crystal	case	method	remark	smallest of the lattice parameters a, b and c [Å]	length of the intermediate cell axis [Å]	largest unit cell length [Å]	volume per f.u. [Å3]	maximum displacement from an ideal lattice site [Å]
anatase TiO<sub>2</sub> co-doped with 1 Gd and 1 Ta on Ti sites per 8 formula units	lowest arrangement found, stress-free, space group P1	r2SCAN+rVV10	not checked against measurements	3.780	3.841	10.180	36.95	0.61